Within DFT-r2SCAN, an O vacancy near where SiO<sub>2</sub> meets the (1-100) face of 4H-SiC (3.2 Å into the amorphous SiO2 from interface 2, at a site bonded to 2 Si) (remark: one site in one model; one charge is only metastable; the same calculation in HSE06 missed its lab check) is found to have a +1/0 CTL referenced to the 4H-SiC VBM of -0.85 eV.